DFT results

Crystal & System & Theory & Remark & Electronic reaction energy ΔE$_r$ [eV] & ΔG at 200 °C with each gas at 1 bar [eV] & ΔG at 300 °C with each gas at 1 bar [eV] & ΔG at 400 °C with each gas at 1 bar [eV] \\
\hline
the reaction Pt(acac)2(g) + 3/4 (CH3)3CNH2(g) → Pt(s) + 7/4 Hacac(g) + 3/4 CH3C(CH2)NH2(g) + 3/4 C2H4(g) + 1/2 CO(g) & Hacac: acetylacetone (enol), acac: acetylacetonate & rev-vdW-DF2 & this method missed its lab check, putting depositions too far uphill & 0.64 & -1.25 & -1.60 & -1.95 \\
reaction Ir(C2H4)2Cp(g) + 9/4 H2O(g) → Ir(s) + 7/8 CpH(g) + 7/4 C2H4(g) + 9/8 CO2(g) + 21/8 H2(g) & - & optB88-vdW//rev-vdW-DF2 & this method missed its lab check, putting depositions too far uphill & 0.63 & -1.91 & -2.33 & -2.74 \\